- w-AlN, (Be<sub>Al</sub>–C<sub>N</sub>) defect complex, -1 charge state, S = 1/2, near-C3v symmetry: DD-PBE0 on HSE06 geometries N↑ − N↓ summed over all Al atoms 0.07 electrons, N↑ − N↓ summed over all Be atoms 0.09 electrons, N↑ − N↓ summed over all C atoms 0.65 electrons, N↑ − N↓ summed over all N atoms 0.19 electrons